First-principles data

1. aqueous conversion of [Ti(SO4)(H2O)5]²⁺ (pentagonal bipyramidal, singlet, ligand bound by 2 sulfuryl O) to [Ti(HSO4)(OH)(H2O)5]²⁺ (pentagonal bipyramidal, singlet, ligand bound by 1 sulfuryl O, protonated at sulfuryl O), balanced by liquid water; ligand, in any protonation state: sulfate: ωB97M-V/SMD//B3LYP-D4 with no outer waters (remark: not checked against measurements) standard Gibbs free energy change at 25 °C 21.2 kJ/mol
2. amorphous In-Ga-Zn-O (In:Ga:Zn = 1:1:4), O atom (bonded to 4 Zn; 3.34 Å from the defect) at interstitial H (charge -1; as a hydroxyl; nearest metals Zn at 2.2 Å, Zn at 2.4 Å, Zn at 2.4 Å, Ga at 2.6 Å and In at 2.9 Å): r²SCAN (remark: such values missed their lab check; a learned potential made the glass; it may ionize in a larger cell; metals trap two of the electrons, and in HSE06 such forms are almost never as stable as charge +1) ¹⁷O quadrupole coupling C_Q (eQV_zz/h) -1.23 MHz, electric field gradient asymmetry parameter 0.63